First-principles data

BaLa7As6S2 (space group Pmmm, #47) by r²SCAN+rVV10 => E_f -2.0 eV/atom
CaBi2O4 (space group I4/mmm, #139) by r²SCAN+rVV10 => E_f -1.9 eV/atom
CoNiPt2 (space group P4/mmm, #123) by r²SCAN => E_f -0.1 eV/atom
Bi17W3O34 (space group P1, #1) by r²SCAN+U => E_f -1.5 eV/atom
CuGa5S8 (space group P-42m, #111) by r²SCAN+rVV10 => E_f -0.8 eV/atom
Nd2PdO4 (space group I4/mmm, #139) by r²SCAN => E_f -2.8 eV/atom
Ba2Th5S7 (space group I4/mmm, #139), without spin polarization by r²SCAN+rVV10 => E_f -2.1 eV/atom
HfTiCN (space group R3m, #160) by PBEsol => E_f -1.4 eV/atom
Zr4O3 (space group R-3m, #166) by r²SCAN => E_f -2.3 eV/atom
TiNbSi4 (space group F222) by r²SCAN+rVV10 => E_f -0.6 eV/atom
Ti3AlSi5 (space group Cmcm) by r²SCAN => E_f -0.5 eV/atom
InGaTa4Te4 (space group Pbam, #55) by r²SCAN => E_f -0.4 eV/atom
Zr3AsN3 (space group P63/mcm, #193) by r²SCAN => E_f -1.6 eV/atom
Mg2Ti3Pt23 (space group R-3m, #166) by r²SCAN => E_f -0.6 eV/atom
PdAuBi3 (space group P21/m, #11) by r²SCAN => E_f -0.1 eV/atom
Mg6GeSe8 (space group Fm-3m, #225) by r²SCAN+rVV10 => E_f -1.2 eV/atom
Pb2Lu11Y11O36 (space group Pm, #6) by r²SCAN => E_f -3.6 eV/atom
K14Ni8Sn9O32 (space group P1) by r²SCAN+U => E_f -1.7 eV/atom
Ta2VAu2C2 (space group R-3m, #166) by r²SCAN => E_f -0.4 eV/atom
HfFe6Si6 (space group Immm) by r²SCAN => E_f -0.4 eV/atom
BaLa2Ac2Au4 (space group Immm, #71) by r²SCAN => E_f -0.8 eV/atom
KNa3Mg4H12 (space group Im-3, #204) by r²SCAN => E_f -0.3 eV/atom
LiYTe5 (space group Cmcm, #63) by r²SCAN => E_f -0.8 eV/atom
K2Si4O9 (space group R3m, #160) by r²SCAN => E_f -2.8 eV/atom [lab value: K2Si4O9 (triclinic, P-1): formation enthalpy = -4315.8 kJ/mol (298 K)]